Calculated properties

* Cd<sub>2</sub>OSe [I-42d, tetragonal]: r2SCAN meta-GGA unit-cell parameter a 5.610 Å, cell length c 10.96 Å
* Sr<sub>3</sub>Mg<sub>2</sub>Au<sub>3</sub>Sn(010) surface [Amm2, orthorhombic], 20.2 Å film: HSE06 hybrid DFT (remark: doubtful: it includes the strain energy of another functional's geometry) surface energy per unit area 0.78 J/m^2